* tetragonal BaAg2As2 [I4/mmm, no. 139], P = 4 GPa: DFT (PBEsol) density of states within about 0.2 eV of the Fermi level 0.401 states/eV per atom
* monoclinic NbWMoSe6 [Cm, no. 8]: rVV10 density of states within about 0.2 eV of the Fermi level 0.446 states/eV per atom
* MgZrPdAg [F-43m], on the lattice of MgZrPdZn: WC density of states within about 0.2 eV of the Fermi level 0.742 states/eV per atom, mean Fermi velocity 4.093 10⁵ m/s
* ScPd3B [Pm-3m], on the lattice of LaPd3B: LDA (VWN) density of states within about 0.2 eV of the Fermi level 0.796 states/eV per atom
* trigonal HfTi2Te6 [P-31m, no. 162], +2.4% (0001) biaxial strain: rev-vdW-DF2 (remark: doubtful: the average over energy may be far from the value at the Fermi level itself, and can even change the other way) density of states within about 0.2 eV of the Fermi level 0.500 states/eV per atom
* tetragonal MnNi6Ga [P4/mmm, no. 123]: LAK density of states within about 0.2 eV of the Fermi level 0.425 states/eV per atom, spin polarisation near the Fermi level -26.87 %, largest spin moment on one atom 3.715 μB
* hexagonal Hf3IrAu2Al3 [P-62m, no. 189], P = 12 GPa: SCAN+rVV10 density of states within about 0.2 eV of the Fermi level 0.385 states/eV per atom
* rhombohedral Mg2ScAu2Ga2 [R-3m, no. 166]: HSE06 hybrid DFT density of states within about 0.2 eV of the Fermi level 0.248 states/eV per atom